{"formula": "Br₃F", "sg": "Cmc2₁", "case": "at 6 GPa", "xc": "LDA", "hole mass (harmonic mean over directions) [m_e]": 1.302}
{"formula": "BaCaS₄Sr₂", "sg": "Cmmm", "case": "-3% biaxial strain in the (001) plane", "xc": "TPSS", "hole mass (harmonic mean over directions) [m_e]": 0.538}
{"formula": "AuCsSe₂", "sg": "P4/mbm", "case": "at 2 GPa", "xc": "TASK", "hole mass (harmonic mean over directions) [m_e]": 1.076}
{"formula": "mercury(I) azide", "sg": "P2₁/c", "xc": "rev-vdW-DF2", "hole mass (harmonic mean over directions) [m_e]": 0.761}
{"formula": "SnGeO4", "sg": "Cmmm", "case": "+2.4% biaxial strain in the (100) plane", "xc": "PBEsol", "hole mass (harmonic mean over directions) [m_e]": 1.454, "energy relative to the unstrained cell [meV/atom]": 17.82, "mean in-plane stress, positive in tension [GPa]": 10.73}
{"formula": "CaO₆SnTe", "sg": "P312", "xc": "r²SCAN", "hole mass (harmonic mean over directions) [m_e]": 3.550}
{"formula": "AgS₂Sc", "sg": "P3m1", "xc": "r²SCAN", "hole mass (harmonic mean over directions) [m_e]": 0.480, "shear modulus (Hill average) [GPa]": 20.68, "Young's modulus (Hill average) [GPa]": 56.75, "elastic constant C11 [GPa]": 114.3, "elastic constant C12 [GPa]": 47.36}
{"formula": "MgSn2Se3", "sg": "C2/m", "case": "C2/m order", "xc": "r²SCAN", "remark": "doubtful", "hole mass (harmonic mean over directions) [m_e]": 0.232}